Simulation summary

compound, symmetry, case, theory, result
Ga5AlP4Sb2, Pmm2, "Se(Sb), substitution level 1/8", DFT (r2SCAN), a 3.999 Å; b-axis lattice constant 12.11 Å; lattice constant c 5.639 Å; ⟨d⟩ from the doped site to its 4 NNs 2.557 Å; lattice volume change on a per-atom basis -0.679 %
Co3Si, P63/mmc, "Ag(Si), substitution level 1/6", DFT (r2SCAN), energy of substitution 0.81 eV